r2SCAN run on Mn2TaGa [P4/mmm] finished: mean Bader basin volume (Mn) = 13.5 Å³, mean Bader basin volume (Ta) = 16.0 Å³, mean Bader basin volume (Ga) = 16.0 Å³
r2SCAN run on Ca2Cu3Si [#166] finished: mean Bader basin volume (Ca) = 13.2 Å³, mean Bader basin volume (Cu) = 18.0 Å³, mean Bader basin volume (Si) = 21.5 Å³
r2SCAN run on La2RhIn6Sn2 [#123] finished: mean Bader basin volume (La) = 23.1 Å³, mean Bader basin volume (Rh) = 22.0 Å³, mean Bader basin volume (In) = 25.0 Å³, mean Bader basin volume (Sn) = 30.6 Å³
r2SCAN run on La7PN5 [Cmcm] finished: mean Bader basin volume (La) = 22.0 Å³, mean Bader basin volume (P) = 30.8 Å³, mean Bader basin volume (N) = 16.8 Å³
r2SCAN run on CrAl5 [#182] finished: mean Bader basin volume (Cr) = 15.6 Å³, mean Bader basin volume (Al) = 14.8 Å³
r2SCAN run on ScMnGa [Imma] finished: mean Bader basin volume (Sc) = 12.5 Å³, mean Bader basin volume (Mn) = 17.8 Å³, mean Bader basin volume (Ga) = 21.2 Å³
r2SCAN+rVV10 run on PoSe [#1] finished: mean Bader basin volume (Po) = 33.2 Å³, mean Bader basin volume (Se) = 28.8 Å³
r2SCAN+rVV10 run on SnAsTe3 [#160] finished: mean Bader basin volume (Sn) = 22.7 Å³, mean Bader basin volume (As) = 21.1 Å³, mean Bader basin volume (Te) = 35.1 Å³
r2SCAN+U run on Sn2MoO6 [#136] finished: mean Bader basin volume (Sn) = 9.9 Å³, mean Bader basin volume (Mo) = 10.6 Å³, mean Bader basin volume (O) = 12.8 Å³
r2SCAN+rVV10 run on In2Sn5Bi2 [#12] finished: mean Bader basin volume (In) = 25.2 Å³, mean Bader basin volume (Sn) = 27.6 Å³, mean Bader basin volume (Bi) = 31.7 Å³
r2SCAN run on La12RuIr6 [#148] finished: mean Bader basin volume (La) = 26.6 Å³, mean Bader basin volume (Ru) = 32.9 Å³, mean Bader basin volume (Ir) = 37.6 Å³
r2SCAN run on ScCo4B [P6/mmm] finished: mean Bader basin volume (Sc) = 10.6 Å³, mean Bader basin volume (Co) = 12.7 Å³, mean Bader basin volume (B) = 8.2 Å³